DFT results

Compound & Case & Functional & Remark & Standard Gibbs energy change at 25 °C [kJ/mol] \\
\hline
aqueous conversion of [Al(OH)3(H2O)2] (trigonal bipyramidal, singlet) to [Al(OH)3(H2O)] (tetrahedral, singlet) & balanced by liquid water & r2SCAN-D4/SMD//B3LYP-D4 with no outer waters & not checked against measurements & -1.0 \\